DFT results

We ran rev-vdW-DF2 on a 2D sheet of Hf₂SSe₃ [Pm, #6] (2-layer-thick film) and found that its harmonic mean of the directional hole effective masses is 0.190 m0. We ran r2SCAN meta-GGA on Ga₂AlSbAs₂(100) surface [I4̄m2, #119] (8.2 Å thick layer) and found that its ionization potential (IP) is 4.99 eV.